First-principles data

[r2SCAN+rVV10] BaCuSnP in P4/nmm, #129: interband ε_2 at 0.5 eV = 25, interband ε_2 at 0.75 eV = 6.8, interband ε_2 at 1 eV = 4.3, interband ε_2 at 1.25 eV = 4.0, interband ε_2 at 1.5 eV = 11, interband ε_2 at 2 eV = 3.9
[r²SCAN] Y2Rh9B6 in P6/mmm, #191: interband ε_2 at 3 eV = 11, interband ε_2 at 5 eV = 9.2
[r2SCAN+rVV10] RbLi2PuI6 in R3, #146: site-resolved magnetic moment (Pu) = 4.93 μ_B
[HSE] Hf2IrN2 in I4/mmm, #139: largest sphere-integrated Ir moment magnitude = 0.35 μ_B
[r²SCAN] Y8Mg in Fmmm, #69 (remark: metallic, and in good metals electrons carry most of the heat): B/G ratio = 1.97, longitudinal sound velocity = 3.94 km s⁻¹, transverse acoustic velocity = 2.17 km s⁻¹, average sound velocity = 2.42 km s⁻¹, Debye temperature θ_D = 225 K, minimum phonon thermal conductivity = 0.45 W/(m K)
[r²SCAN] Ti5Si2P2 in Cmce: ε′(633 nm) = 1.9, imaginary dielectric function ε_2(633 nm) = 15
[r²SCAN] Ba2Mg4In3Sn in P-4m2, #115: total DOS at the Fermi energy calculated with SOC = 0.52 per eV per atom
[r²SCAN] Ba2CaPd4Ge3 in P-4m2: worst-axis ρ_0λ = 38.3 ×10⁻¹⁶ Ω m²